First-principles data

NaFe<sub>2</sub>Rh<sub>3</sub>O<sub>8</sub> (sodium iron rhodium oxide) (P4<sub>3</sub>32), temperature: 300, grain: 50 / r2SCAN+U / four-phonon contribution to the total scattering rate of heat-carrying phonons at 300 K (BTE, r2SCAN+U): 2.9 % / r2SCAN+U BTE phonon MFP at 50% thermal conductivity accumulation at 300 K: 269.2 nm / normalised phonon thermal conductivity κ<sub>ph</sub>/κ<sub>ph</sub>,bulk at grain size d = 50 nm and T = 300 K (r2SCAN+U): 24 %
Cr<sub>5</sub>O<sub>12</sub> (chromium oxide) (R-3), temperature: 300 / r2SCAN+U / four-phonon contribution to the total scattering rate of heat-carrying phonons at 300 K (BTE, r2SCAN+U): 30.0 % / r2SCAN+U BTE phonon MFP at 50% thermal conductivity accumulation at 300 K: 1.3 nm
MgNiO<sub>2</sub> (magnesium nickel oxide) (R-3m), temperature: 300 / r2SCAN+U / four-phonon contribution to the total scattering rate of heat-carrying phonons at 300 K (BTE, r2SCAN+U): 5.9 % / r2SCAN+U BTE phonon MFP at 50% thermal conductivity accumulation at 300 K: 44.5 nm
CuGa2O4 (I41/amd), temperature: 300 / r2SCAN+U / four-phonon contribution to the total scattering rate of heat-carrying phonons at 300 K (BTE, r2SCAN+U): 19.1 % / r2SCAN+U BTE phonon MFP at 50% thermal conductivity accumulation at 300 K: 6.6 nm / gain in phonon thermal conductivity at 300 K with a single isotope per element (r2SCAN with a Hubbard U): 0.3 %
Cu<sub>4</sub>O<sub>3</sub> (copper oxide) (I4<sub>1</sub>/amd), temperature: 300, grain: 50 / r2SCAN+U / four-phonon contribution to the total scattering rate of heat-carrying phonons at 300 K (BTE, r2SCAN+U): 17.5 % / r2SCAN+U BTE phonon MFP at 50% thermal conductivity accumulation at 300 K: 41.4 nm / normalised phonon thermal conductivity κ<sub>ph</sub>/κ<sub>ph</sub>,bulk at grain size d = 50 nm and T = 300 K (r2SCAN+U): 57 %
KPb<sub>2</sub>MgZnV<sub>3</sub>O<sub>12</sub> (Ibca) / r2SCAN+U / four-phonon contribution to the total scattering rate of heat-carrying phonons at 300 K (BTE, r2SCAN+U): 14.9 %
Ba6Ni5O15 (R32), temperature: 300 / r2SCAN+U / four-phonon contribution to the total scattering rate of heat-carrying phonons at 300 K (BTE, r2SCAN+U): 8.0 % / r2SCAN+U BTE phonon MFP at 50% thermal conductivity accumulation at 300 K: 29.3 nm
NiSn(BO<sub>3</sub>)<sub>2</sub> (R-3), temperature: 300 / r2SCAN+U / four-phonon contribution to the total scattering rate of heat-carrying phonons at 300 K (BTE, r2SCAN+U): 3.1 % / r2SCAN+U BTE phonon MFP at 50% thermal conductivity accumulation at 300 K: 64.1 nm / gain in phonon thermal conductivity at 300 K with a single isotope per element (r2SCAN with a Hubbard U): 4.3 %
LiNiO<sub>2</sub> (lithium nickel oxide) (C2/m), temperature: 300 / r2SCAN+U / four-phonon contribution to the total scattering rate of heat-carrying phonons at 300 K (BTE, r2SCAN+U): 11.5 % / r2SCAN+U BTE phonon MFP at 50% thermal conductivity accumulation at 300 K: 13.6 nm / gain in phonon thermal conductivity at 300 K with a single isotope per element (r2SCAN with a Hubbard U): 2.9 %
ErBiV<sub>2</sub>W<sub>2</sub>O<sub>12</sub> (P2<sub>1</sub>), temperature: 300 / r2SCAN+U / four-phonon contribution to the total scattering rate of heat-carrying phonons at 300 K (BTE, r2SCAN+U): 5.3 % / r2SCAN+U BTE phonon MFP at 50% thermal conductivity accumulation at 300 K: 39.9 nm
langbeinite-type Tl<sub>2</sub>Ni<sub>2</sub>(SO<sub>4</sub>)<sub>3</sub>, temperature: 300 / r2SCAN+U / four-phonon contribution to the total scattering rate of heat-carrying phonons at 300 K (BTE, r2SCAN+U): 23.3 % / r2SCAN+U BTE phonon MFP at 50% thermal conductivity accumulation at 300 K: 19.1 nm
VF<sub>4</sub> (vanadium tetrafluoride) (P2<sub>1</sub>/c) / r2SCAN+U+rVV10 / four-phonon contribution to the total scattering rate of heat-carrying phonons at 300 K (BTE, r2SCAN+U): 26.5 % / r2SCAN+U BTE phonon MFP at 50% thermal conductivity accumulation at 300 K: 3.3 nm
MnVF4 (P2/m), temperature: 300 / r2SCAN+U / four-phonon contribution to the total scattering rate of heat-carrying phonons at 300 K (BTE, r2SCAN+U): 12.1 % / r2SCAN+U BTE phonon MFP at 50% thermal conductivity accumulation at 300 K: 13.0 nm
Pt<sub>2</sub>TiO<sub>6</sub> (platinum titanium oxide) (C2/m) / r2SCAN+U / four-phonon contribution to the total scattering rate of heat-carrying phonons at 300 K (BTE, r2SCAN+U): 5.9 %
Ni6PtO8 (Fm-3m), temperature: 300 / r2SCAN+U / four-phonon contribution to the total scattering rate of heat-carrying phonons at 300 K (BTE, r2SCAN+U): 5.8 % / r2SCAN+U BTE phonon MFP at 50% thermal conductivity accumulation at 300 K: 152.1 nm
KMn<sub>2</sub>FeO<sub>6</sub> (potassium manganese iron oxide) (C2/m), temperature: 300 / r2SCAN+U / four-phonon contribution to the total scattering rate of heat-carrying phonons at 300 K (BTE, r2SCAN+U): 12.0 % / r2SCAN+U BTE phonon MFP at 50% thermal conductivity accumulation at 300 K: 22.3 nm
CdMn3In8O16 (P-4m2), temperature: 300, grain: 50 / r2SCAN+U / four-phonon contribution to the total scattering rate of heat-carrying phonons at 300 K (BTE, r2SCAN+U): 3.7 % / r2SCAN+U BTE phonon MFP at 50% thermal conductivity accumulation at 300 K: 224.5 nm / normalised phonon thermal conductivity κ<sub>ph</sub>/κ<sub>ph</sub>,bulk at grain size d = 50 nm and T = 300 K (r2SCAN+U): 30 %
PbCoGeO<sub>4</sub> (P2<sub>1</sub>), temperature: 300 / r2SCAN+U / four-phonon contribution to the total scattering rate of heat-carrying phonons at 300 K (BTE, r2SCAN+U): 19.6 % / r2SCAN+U BTE phonon MFP at 50% thermal conductivity accumulation at 300 K: 19.7 nm
CuRhO<sub>2</sub> (copper rhodium oxide) (P6<sub>3</sub>/mmc) / r2SCAN+U / four-phonon contribution to the total scattering rate of heat-carrying phonons at 300 K (BTE, r2SCAN+U): 12.7 %
Zn<sub>5</sub>Ni<sub>2</sub>O<sub>9</sub> (zinc nickel oxide) (I4<sub>1</sub>/acd), temperature: 300 / r2SCAN+U / four-phonon contribution to the total scattering rate of heat-carrying phonons at 300 K (BTE, r2SCAN+U): 7.0 % / r2SCAN+U BTE phonon MFP at 50% thermal conductivity accumulation at 300 K: 41.7 nm
Mg6NiO8 (Fm-3m) / r2SCAN+U / four-phonon contribution to the total scattering rate of heat-carrying phonons at 300 K (BTE, r2SCAN+U): 3.5 %
alpha-vanadyl sulfate (P4/n), temperature: 300 / r2SCAN+U / four-phonon contribution to the total scattering rate of heat-carrying phonons at 300 K (BTE, r2SCAN+U): 9.4 % / r2SCAN+U BTE phonon MFP at 50% thermal conductivity accumulation at 300 K: 31.0 nm
beta-titanium trichloride / r2SCAN+U+rVV10 / four-phonon contribution to the total scattering rate of heat-carrying phonons at 300 K (BTE, r2SCAN+U): 28.0 % / r2SCAN+U BTE phonon MFP at 50% thermal conductivity accumulation at 300 K: 16.8 nm
CaV<sub>2</sub>O<sub>5</sub> (calcium vanadium oxide) (Pmmn), temperature: 300 / r2SCAN+U / four-phonon contribution to the total scattering rate of heat-carrying phonons at 300 K (BTE, r2SCAN+U): 7.1 % / r2SCAN+U BTE phonon MFP at 50% thermal conductivity accumulation at 300 K: 13.8 nm